Compound; Space group; System; Theory; Density of states within about 0.4 eV of the Fermi energy [states/eV per atom]
W4Ge3Si5; Amm2; neutral Si-on-W antisite (Si_W) (next to 2 Ge and 8 Si), 24-site supercell; DFT (LDA); 0.278